Calculated properties

Within DFT-r2SCAN, Nb3CoRu2Si3 (Amm2) (remark: doubtful: the cell and its end members may not have kept one structure) is found to have an energy of mixing ΔE_mix (reference states: NbRuSi and NbCoSi, both in space group P-62m) of 4.402 meV per atom.